First-principles data

* aqueous conversion of [Co(C2H4NO2)3]⁻ (octahedral, quartet, ligand bound by 3 amine N and 3 carboxyl O) to [Co(C2H4NO2)3]⁻ (square pyramidal, doublet, ligand bound by 3 amine N and 2 carboxyl O), ligand, in any protonation state: glycinate: LC-ωPBE-D3(BJ)/SMD//B3LYP-D4 with no outer waters (remark: not checked against measurements) standard Gibbs energy change at 25 °C 49.2 kJ/mol